Calculations on the titanium niobium silicide Ti3NbSi2 (Fmm2) with PET-OMat-S (machine-learned potential) yield a transverse speed of sound in a polycrystal of 4.274 km/s and an elastic Debye temperature of 562.4 K.
With vdW-DF3-opt2, we obtain for a Sn-for-Al substitution (Sn_Al) (12-fold site) in Co5Al6 intermetallic (C2/m) (1 in every 18 substituted) a density of states within about 0.4 eV of the Fermi level of 0.470 states/eV per atom.